DFT results

otherwise H-covered Si(111), reaction NH3(g) → NH2* + H* (dissociative adsorption) at two neighbouring top atoms (bare Si and bare Si), 1.15 nm² cell by r²SCAN+rVV10 => ΔZPE‡ (transition state minus adsorbed state) -0.18 eV, ΔE$_{ZPE}$ of the TS with respect to the separated reactants -0.05 eV, zero-point energy correction to the adsorption energy before reaction 0.14 eV, zero-point vibrational contribution to the energy of reaction, with the separated reactants as the zero of energy and the product as the final state -0.02 eV
Ge(001) 2×1 surface without co-adsorbates, reaction SiH2* → Si* + H2(g) (elimination from an adsorbed fragment; the group's H leaves with one of its own H atoms) bridging the two atoms of one dimer (Ge and Ge), 2.56 nm² cell by r²SCAN+rVV10 (remark: the saddle covers only part of the step) => zero-point correction to the activation barrier -0.08 eV
amorphous SiO2 with 1.4 free OH per nm², etch step (*O)3Si(OH) + HF(g) + H2O(g) → (*O)2SiF(OH) + *OH + H2O(g) (HF breaking the Si-O back bond, with H2O as the proton's relay), at the Si that starts bonded to O at 1.62, O at 1.63, O at 1.65 and O at 1.66 Å, whose 1.66 Å bond breaks, 1.45 nm² cell by r²SCAN+rVV10 (remark: a lower adsorbed state, with the proton already passed, may exist; one patch of a glass that a learned potential made; one site of one small amorphous model; the surface is metastable, as it has a lower form) => ΔZPE‡ (relative to the adsorbed state) -0.01 eV, ΔE$_{ZPE}$ (coadsorption of both molecules, before reaction) 0.19 eV
clean Si(001)-2×1 with its outermost two layers replaced by Ge, reaction Si2H6(g) → SiH3* + SiH3* (dissociative adsorption; the two halves go to neighbouring atoms of two dimers in one row) at whichever two nearby dimer atoms give the lowest path (bare Ge and bare Ge), 2.36 nm² cell by r²SCAN+rVV10 => ΔZPE‡ (transition state minus adsorbed state) -0.03 eV, ΔE$_{ZPE}$ of the TS with respect to the separated reactants -0.02 eV, zero-point energy correction to the adsorption energy before reaction 0.01 eV, zero-point vibrational contribution to the energy of reaction, with the separated reactants as the zero of energy and the product as the final state 0.04 eV